Crystal, Symmetry, System, Method, Remark, Electron effective mass m* [m₀]
CdAgPO4, Cmcm, "biaxially strained by -1.5% in the (001) plane, cell otherwise fixed", DFT (PBEsol), -, 0.36
KLaZrTiO6, P2/m, -, DFT (PBE), doubtful, 0.73